Simulation summary

Compound; System; Method; Remark; Result
amorphous As2Se3; one H2O molecule, at one cell's lowest site, centred 2.77 Å from the nearest atom of the undisturbed glass, closest contact H to Se 2.38 Å, at rest; r2SCAN+rVV10; a learned potential made the glass; "highest harmonic frequency of the guest (host atoms fixed) 3700 cm⁻¹; 2nd highest harmonic normal-mode frequency of the gas species with the glass network fixed 3500 cm⁻¹; harmonic wavenumber ν̃ of the 3rd highest guest mode in a rigid glass matrix 1550 cm⁻¹; 4th highest harmonic frequency from the guest-only partial Hessian 540 cm⁻¹; 5th highest harmonic frequency from the guest-only partial Hessian 420 cm⁻¹; 6th highest harmonic frequency from the guest-only partial Hessian 260 cm⁻¹"
amorphous-phase Al3O3N; one Ne atom, at one cell's bottleneck, in a ring of 5 Al, 1 N and 4 O atoms, centred 1.07 Å from the nearest atom of the undisturbed glass, closest contact Ne to Al 2.10 Å, at the transition state; r2SCAN+rVV10; "a learned potential made the glass; bonds of the glass change"; "highest harmonic frequency of the guest (host atoms fixed) 430 cm⁻¹; 2nd highest harmonic normal-mode frequency of the gas species with the glass network fixed 280 cm⁻¹"
amorphous MgAl2O4; one Ar atom, at one cell's lowest site, centred 2.45 Å from the nearest atom of the undisturbed glass, closest contact Ar to Al 2.56 Å, at rest; r2SCAN+rVV10; a learned potential made the glass; "highest harmonic frequency of the guest (host atoms fixed) 270 cm⁻¹; 2nd highest harmonic normal-mode frequency of the gas species with the glass network fixed 220 cm⁻¹; harmonic wavenumber ν̃ of the 3rd highest guest mode in a rigid glass matrix 160 cm⁻¹"
hydrogenated amorphous silicon, with 10% H (modelled as H12Si108); one Xe atom, at one cell's lowest site, centred 2.47 Å from the nearest atom of the undisturbed glass, closest contact Xe to H 2.77 Å, at rest; r2SCAN+rVV10; a learned potential made the glass; "highest harmonic frequency of the guest (host atoms fixed) 80 cm⁻¹; 2nd highest harmonic normal-mode frequency of the gas species with the glass network fixed 60 cm⁻¹; harmonic wavenumber ν̃ of the 3rd highest guest mode in a rigid glass matrix 40 cm⁻¹"
amorphous SiOₓ with x = 1.75 (modelled as Si40O70); one NH3 molecule, at one cell's lowest site, centred 2.44 Å from the nearest atom of the undisturbed glass, closest contact N to Si 2.13 Å, at rest; r2SCAN+rVV10; the glass is a bond-switching model; "7th highest harmonic frequency from the guest-only partial Hessian 720 cm⁻¹; 8th highest harmonic frequency from the guest-only partial Hessian 670 cm⁻¹; 9th highest harmonic frequency from the guest-only partial Hessian 290 cm⁻¹; 10th highest harmonic frequency from the guest-only partial Hessian 240 cm⁻¹; 11th highest harmonic frequency from the guest-only partial Hessian 220 cm⁻¹; 12th highest harmonic frequency from the guest-only partial Hessian 160 cm⁻¹"
amorphous MgSiO3; one Ne atom, at one cell's lowest site, centred 2.51 Å from the nearest atom of the undisturbed glass, closest contact Ne to Mg 2.49 Å, at rest; r2SCAN+rVV10; "a learned potential made the glass; bonds of the glass change"; "highest harmonic frequency of the guest (host atoms fixed) 160 cm⁻¹; 2nd highest harmonic normal-mode frequency of the gas species with the glass network fixed 140 cm⁻¹; harmonic wavenumber ν̃ of the 3rd highest guest mode in a rigid glass matrix 80 cm⁻¹"
amorphous-phase GeO2; one HF molecule, single-cell bottleneck, center-to-nearest-atom distance 3.02 Å in the pristine glass, closest approach 2.35 Å between H and O, evaluated at the transition state; r2SCAN+rVV10; "a learned potential made the glass; a lower path may be missing"; "highest harmonic frequency of the guest (host atoms fixed) 3950 cm⁻¹; 2nd highest harmonic normal-mode frequency of the gas species with the glass network fixed 350 cm⁻¹; harmonic wavenumber ν̃ of the 3rd highest guest mode in a rigid glass matrix 180 cm⁻¹; 4th highest harmonic frequency from the guest-only partial Hessian 80 cm⁻¹; 5th highest harmonic frequency from the guest-only partial Hessian 50 cm⁻¹"
a-SiOₓ (x = 1.5, Si44O66 model); one N2 molecule, static structure, most stable location in one simulation box, center-to-nearest-atom distance in undisturbed glass: 3.05 Å, shortest contact: N···O 2.95 Å; r2SCAN+rVV10; the glass is a bond-switching model; "highest harmonic frequency of the guest (host atoms fixed) 2500 cm⁻¹; 2nd highest harmonic normal-mode frequency of the gas species with the glass network fixed 140 cm⁻¹; harmonic wavenumber ν̃ of the 3rd highest guest mode in a rigid glass matrix 110 cm⁻¹; 4th highest harmonic frequency from the guest-only partial Hessian 100 cm⁻¹; 5th highest harmonic frequency from the guest-only partial Hessian 90 cm⁻¹; 6th highest harmonic frequency from the guest-only partial Hessian 50 cm⁻¹"
amorphous-phase GeSe2; one Ne atom, static structure, most stable location in one simulation box, center-to-nearest-atom distance in undisturbed glass: 3.45 Å, shortest contact: Ne···Se 3.50 Å; r2SCAN+rVV10; a learned potential made the glass; "highest harmonic frequency of the guest (host atoms fixed) 70 cm⁻¹; 2nd highest harmonic normal-mode frequency of the gas species with the glass network fixed 40 cm⁻¹"
amorphous-phase GeS2; one N2 molecule, static structure, most stable location in one simulation box, center-to-nearest-atom distance in undisturbed glass: 3.03 Å, shortest contact: N···S 3.17 Å; r2SCAN+rVV10; a learned potential made the glass; "highest harmonic frequency of the guest (host atoms fixed) 2480 cm⁻¹; 2nd highest harmonic normal-mode frequency of the gas species with the glass network fixed 150 cm⁻¹; harmonic wavenumber ν̃ of the 3rd highest guest mode in a rigid glass matrix 130 cm⁻¹; 4th highest harmonic frequency from the guest-only partial Hessian 90 cm⁻¹; 5th highest harmonic frequency from the guest-only partial Hessian 70 cm⁻¹; 6th highest harmonic frequency from the guest-only partial Hessian 70 cm⁻¹"
ordinary-density a-SiO2 constructed with a bond-switching algorithm; one Xe atom, at one cell's bottleneck, in a ring of 7 Si and 7 O atoms, centred 2.19 Å from the nearest atom of the undisturbed glass, closest contact Xe to O 2.77 Å, at the transition state; r2SCAN+rVV10; the glass is a bond-switching model; "highest harmonic frequency of the guest (host atoms fixed) 180 cm⁻¹; 2nd highest harmonic normal-mode frequency of the gas species with the glass network fixed 140 cm⁻¹"
amorphous Sc2O3; one Kr atom, at one cell's bottleneck, in a ring of 5 Sc and 5 O atoms, centred 1.29 Å from the nearest atom of the undisturbed glass, closest contact Kr to O 2.54 Å, at the transition state; r2SCAN+rVV10; "a learned potential made the glass; bonds of the glass change; a lower path may be missing"; "highest harmonic frequency of the guest (host atoms fixed) 210 cm⁻¹; 2nd highest harmonic normal-mode frequency of the gas species with the glass network fixed 170 cm⁻¹"